Crystal  Space group  Functional  Compression modulus [GPa]
SiSn  F-43m  GGA-PBEsol  61
InGaAlSb₃  P3m1  DFT-LDA  52